Calculated properties

[r²SCAN+rVV10] non-crystalline As2Se3, reaction As-As + HCl → As-Cl + H-As of one molecule with one As-As bond, at one 2.48 Å bond picked as typical, with the attacked As bonded to 2 Se and 1 As, and the leaving As to 2 Se and 1 As at angles of 97° and 102° to the bond, in the product (remark: a learned potential made the glass; the attacked bond doesn't fully break): net atomic charge on the attacked As (Bader) = 0.62 e, q_Bader(leaving As) = 0.59 e, Bader charge of the molecule-derived Cl = -0.56 e, QTAIM charge of the transferred H atom = -0.18 e